First-principles data

hybrid DFT (HSE06) run on YMg₃₀CrO₃₂ (space group P4/mmm) finished: theoretical E_gap = 0.59 eV
DFT (r2SCAN) run on BaCa₄Mg (space group Pmma) finished: theoretical E_gap = 0.00 eV
hybrid DFT (HSE06) run on orthorhombic Ta₂NiSe₅ finished: theoretical E_gap = 0.00 eV
hybrid DFT (HSE06) run on Ag₅PTe₂Se₄ (space group Amm2) finished: theoretical E_gap = 0.00 eV
DFT (r2SCAN) run on Sr2AgIn7 (space group P-4m2) finished: theoretical E_gap = 0.00 eV
hybrid DFT (HSE06) run on CaNi₂O₃(O₂) (space group Pmmn) finished: theoretical E_gap = 1.86 eV
hybrid DFT (HSE06) run on Fe(OH)Br (space group C2/m) finished: theoretical E_gap = 3.88 eV
hybrid DFT (HSE06) run on Ba₂As₂Te₅ (space group P2₁) finished: theoretical E_gap = 0.70 eV
DFT (r2SCAN) run on Sc₆CuSe₂ (space group P6̄2m) finished: theoretical E_gap = 0.00 eV
hybrid DFT (HSE06) run on BiFePaO₅ (space group C2/c) finished: theoretical E_gap = 2.40 eV
DFT (r2SCAN) run on SrZrV2O8 (space group C2/m) finished: theoretical E_gap = 3.37 eV
DFT (r2SCAN) run on SrPrIO₆ (space group P3̄1c) (remark: 4f levels left out) finished: theoretical E_gap = 3.33 eV
hybrid DFT (HSE06) run on Ta₂NiTe₅ (space group Cmcm) finished: theoretical E_gap = 0.00 eV
hybrid DFT (HSE06) run on MnTi(SO₄)₃ (space group R3c) finished: theoretical E_gap = 2.87 eV
r²SCAN+rVV10 run on RaPH (space group R3m) finished: theoretical E_gap = 1.23 eV
hybrid DFT (HSE06) run on C₁₂H₁₆N₆O₂₀Zn (space group P1̄) finished: theoretical E_gap = 2.72 eV